| Formula | Symmetry | Method | Remark | Magnetic moment [μB/atom] |
|---|---|---|---|---|
| intermetallic CoGa<sub>2</sub> | P4/mmm, no. 123 | r2SCAN | the magnetic order is undecided | 0.02 |
| Sr2CdTeO6 | P21/c | r2SCAN+rVV10 | - | 0.00 |